First-principles data

Crystal; System; Theory; Remark; Result
hydroxylated α-cristobalite SiO₂(101) with 4.9 single silanols per nm²; "reaction O-Ni(iPr-amd)* + H2O + H2O → O-Ni(OH)* + HiPr-amd + H2O (co-reactant's ligand exchange; following O-H* + Ni(iPr-amd)2 → O-Ni(iPr-amd)* + HiPr-amd; the grafted Ni is bonded to one O and one OH of the surface; iPr-amd = N,N'-diisopropylacetamidinato), 1.63 nm² cell"; transition-state theory on r2SCAN+rVV10; "this method missed its lab check on barriers; a higher saddle may lie on the way; a spin crossing wasn't calculated; the products lie above the transition state; the reference surface isn't in its lowest form; the reference surface relaxed to a lower form"; "log10 of the rate constant of crossing the barrier in s⁻¹ (from the adsorbed state, 100 °C) 5.9; log10 of the rate constant of crossing the barrier in s⁻¹ (from the adsorbed state, 200 °C) 7.4; log10 of the rate constant of crossing the barrier in s⁻¹ (from the adsorbed state, 300 °C) 8.5; log10 of the rate constant of crossing the barrier in s⁻¹ (from the adsorbed state, 400 °C) 9.2"
Si(111) with every top Si atom bearing a single H; "etch step (*Si)SiBr3 + Br(g) → *Si• + SiBr4(g) (Br• breaking the last Si-Si back bond; once the site has reacted with 2 HBr), 1.15 nm² cell"; transition-state theory on HSE06-D3(BJ)//r2SCAN+rVV10; "this method missed its lab check on barriers; its electronic state is in doubt; semilocal DFT tends to lower or remove radicals' barriers; the path was followed in a higher electronic state"; "log10 of the rate constant of crossing the barrier in s⁻¹ (from the adsorbed state, 25 °C) -1.4; log10 of the rate constant of crossing the barrier in s⁻¹ (from the adsorbed state, 250 °C) 4.6; log10 of the rate constant of crossing the barrier in s⁻¹ (from the adsorbed state, 600 °C) 7.8"